We ran GGA-PBEsol on Ca2PbBr6 [#162] and found that its Debye temperature (elastic) is 155.7 K. We ran GGA-PBEsol on the (0 0 1) surface of cesium diiodobromide [#62] (9.7 Å thick layer) and found that its calculated minimum direct band gap is 2.041 eV. When Pt3B2 [R-3c] is calculated with GGA-PBEsol, the DOS near EF (about ±0.2 eV) is 0.137 states/eV per atom, the shear modulus (VRH average) is 90.24 GPa, the Young's modulus E in the Hill approximation is 243.3 GPa, the stiffness matrix element C11 is 401.5 GPa, the stiffness matrix element C12 is 235.8 GPa and the stiffness matrix element C13 is 227.0 GPa. We ran GGA-PBEsol on a gallium atom occupying a boron lattice site (GaB) in dichromium boride [#140] (sublattice concentration 1/8) and found that its substitutional energy is 3.41 eV.